{"formula": "pristine Cu(100)", "case": "ordered monolayer of the sulfonic acid C6H6O3S (R-SO3H → RSO3* + ½ H2, R = phenyl)", "xc": "BEEF-vdW on rev-vdW-DF2 geometries", "remark": "this kind of calculation missed its lab check", "packing density with the lowest energy per molecule among 3.94, 4.51 and 5.26 [molecules/nm²]": 3.94}